DFT results

| Compound | Space group | Case | Theory | Strain normal to the (0001) plane [%] |
|---|---|---|---|---|
| rhombohedral boron nitride | - | +0.75% biaxial strain in the (0001) plane | r2SCAN+rVV10 | 0.048 |
| InGa2N3 | P3m1 | +2.4% biaxial strain in the (0001) plane | r²SCAN | -1.192 |
| Ti2CSi | P6_3/mmc | +0.5% biaxial strain in the (0001) plane | r²SCAN | -0.297 |
| Sc3N2 | P-3m1 | +1% biaxial strain in the (0001) plane | r²SCAN | -0.364 |
| CsTiO6Cl | P312 | -2.4% biaxial strain in the (0001) plane | r²SCAN | 1.170 |
| W2Ti2S7Se | P3m1 | +3% biaxial strain in the (0001) plane | r2SCAN+D3(BJ) | -1.008 |
| AlB2N3 | P6_3mc | -1% biaxial strain in the (0001) plane | r²SCAN | 0.232 |
| Cd2Fe3Si | R-3m | +1.6% biaxial strain in the (0001) plane | r²SCAN | -0.982 |
| Mn2N (dimanganese nitride) | P6_3/mmc | +1.2% biaxial strain in the (0001) plane | r²SCAN | -0.684 |
| AgF | P63/mmc | -2.4% biaxial strain in the (0001) plane | r²SCAN | 2.457 |
| In6NP2As3 | P3m1 | -1% biaxial strain in the (0001) plane | r²SCAN | 0.596 |
| MgSn4Se5 | R-3m | -0.5% biaxial strain in the (0001) plane | r²SCAN | 0.498 |
| Zr3TaC2N2 | R-3m | -3% biaxial strain in the (0001) plane | r²SCAN | 2.147 |
| Ga4AlN2As3 | R3m | +1% biaxial strain in the (0001) plane | r²SCAN | -0.478 |
| Cu2SnCl6 | R3 | +3% biaxial strain in the (0001) plane | r2SCAN+D3(BJ) | -1.308 |
| gamma-molybdenum monocarbide | P-6m2 | +2% biaxial strain in the (0001) plane | r²SCAN | -0.728 |
| Sc2AlN3 | P-3m1 | -1.5% biaxial strain in the (0001) plane | r²SCAN | 0.558 |
| YHBr2 | P6_3/mmc | -2.4% biaxial strain in the (0001) plane | r2SCAN+D3(BJ) | 1.067 |
| In3Al2P4Sb | R3m | +4.5% biaxial strain in the (0001) plane | r²SCAN | -2.244 |
| BaMgOPo | P6_3mc | +2% biaxial strain in the (0001) plane | HSE06 | -1.359 |
| B5Bi2As2Sb | R3m | +2% biaxial strain in the (0001) plane | r²SCAN | -0.500 |
| As2SSe2 | R-3m | -2.25% biaxial strain in the (0001) plane | rev-vdW-DF2 | 2.299 |
| Pt5In | P-62m | +1.6% biaxial strain in the (0001) plane | r²SCAN | -1.953 |
| Sc2AlF9 | P-3m1 | -2.4% biaxial strain in the (0001) plane | r²SCAN | 3.047 |